Co2In2O7 (space group I41/amd)
functional: HSE06
computed band gap: 1.88 eV

Tl2VF6 (space group Immm)
functional: r²SCAN+U
V spin moment magnitude (with SOC): 0.79 Bohr magnetons
total ms (with SOC): 1.00 μB per formula unit

KNaSO4 (space group P-3m1)
functional: r2SCAN
S–O nearest-neighbor distance: 1.46 Å
Na–O nearest-neighbor distance: 2.36 Å
K–O nearest-neighbor distance: 2.51 Å

K4ScPu3O12 (space group I4/m)
functional: r²SCAN+U
Pu 5f orbital occupancy per atom: 4.7
normalized first moment of the occupied Pu 5f projected density of states about the VBM: -1.96 eV
O 2p orbital occupancy per atom: 4.7
normalized first moment of the occupied O 2p projected density of states about the VBM: -2.39 eV

MnTeO4 (space group P21/c)
functional: r²SCAN+U
shear modulus: 79.2 GPa
Young's modulus (Y): 201 GPa
Poisson's ratio (μ): 0.27
volumetric mass density: 5.75 g/cm³
bulk modulus B: 142 GPa
Ranganathan–Ostoja-Starzewski anisotropy index: 1.4

C7H9NO (space group P21/c)
functional: HSE06
computed band gap: 4.05 eV

A15 V3Pd (space group Pm-3n)
functional: r2SCAN
bare intraband plasma frequency ħω_p: 2.46 eV
lowest plasmon frequency: 10.50 eV
−ε′/ε″ (633 nm): 0.31
solar absorptance of an opaque sample: 33 %
luminous transmittance T_lum for a 10 nm thin film: 13 %
mean ε2 over 800–2500 nm (interband only, no Drude term): 67

SrMg6Zn6 (space group Immm)
functional: r2SCAN
interband part of Im ε(ω) at a photon energy of 0.5 eV: 118
interband part of Im ε(ω) at a photon energy of 0.75 eV: 76
interband part of Im ε(ω) at a photon energy of 1 eV: 55
interband part of Im ε(ω) at a photon energy of 1.25 eV: 44
interband part of Im ε(ω) at a photon energy of 1.5 eV: 41
interband part of Im ε(ω) at a photon energy of 2 eV: 19

Ba3SmRhO6 (space group R-3c)
functional: r2SCAN
effective mass of electrons: 2.30 m_0

CsTl2TiI6 (space group P1)
functional: r²SCAN+U+rVV10
volume per atom: 43.8 Å^3/atom

Zr6Sb2N (space group C2/m)
functional: r2SCAN
N 2p orbital occupancy per atom: 4.1
N 2p-band center vs. EF (occupied states): -4.86 eV

ZrVMo (space group Imma)
functional: r2SCAN
nearest-neighbour Mo–Mo distance: 2.61 Å
V–Mo nearest-neighbor distance: 2.64 Å
Zr–V nearest-neighbor distance: 3.08 Å

V5MoFe4 (space group P4/mmm)
functional: r2SCAN
elastic tensor component C11: 276 GPa
elastic tensor component C12: 72.0 GPa
elastic tensor component C13: 64.7 GPa
elastic tensor component C33: 269 GPa
elastic tensor component C44: 74.8 GPa
elastic tensor component C66: 83.0 GPa

YSe3O9 (space group Cc)
functional: r2SCAN
net magnetization: 0.08 Bohr magnetons per atom

GaO (space group P41212)
functional: r²SCAN+SOC
spin-orbit-induced spin splitting in the valence band: 2 meV
spin splitting ΔCB: 1 meV
conduction-band spin-splitting constant α: 0.06 eV Å

Sc4CoPd2Zn (space group R-3m)
functional: r2SCAN
incompressibility: 105 GPa

Rb3NaU3Se8 (space group C2/m)
functional: r²SCAN+rVV10
electron mass parallel to the a-axis: 1.6 m_0
electron mass parallel to the b-axis: 4.0 m_0

La2Ni3CuAs4 (space group P-4m2)
functional: r2SCAN
incompressibility: 118 GPa

GeIrS (space group P21/c)
functional: r2SCAN
mean atoms-in-molecules (AIM) charge on Ge: 0.76 e
mean atoms-in-molecules (AIM) charge on Ir: -0.18 e
mean atoms-in-molecules (AIM) charge on S: -0.57 e

LaY2Te4 (space group Cmcm)
functional: r²SCAN+rVV10
reflectance at 450 nm: 36 %
reflectance at 550 nm: 26 %
reflectance at 633 nm: 21 %
reflectance at 650 nm: 21 %

ZrNiAl2 (space group Pnma)
functional: r2SCAN
ρλ product along the least favorable axis: 36.4 ×10⁻¹⁶ Ω m²

Ba3In2NpO9 (space group P-3m1)
functional: r²SCAN+U
principal component of the electric field gradient at the indium site: 1.50 ×10²¹ V/m²
EFG asymmetry (In): 0.01
magnitude of e²qQ/h at the In site: 28.1 MHz
highest nuclear quadrupole resonance frequency of indium: 4.68 MHz

ErSeI (space group Pmmn)
functional: r²SCAN+rVV10
elastic tensor component C11: 65.7 GPa
elastic tensor component C12: 16.0 GPa
elastic tensor component C13: 8.8 GPa
elastic tensor component C22: 108 GPa
elastic tensor component C23: 12.8 GPa
elastic tensor component C33: 15.5 GPa

C30H34O8 (space group C2)
functional: r²SCAN+rVV10
density of states effective mass for electrons: 8.4 m_0
CB effective density of states at room temperature: 6.1e+20 cm⁻³
energy offset of the second conduction band from the first: 0.01 eV
effective hole mass: 7.5 m_0
mdh*: 7.3 m_0
Nv at room temperature: 4.9e+20 cm⁻³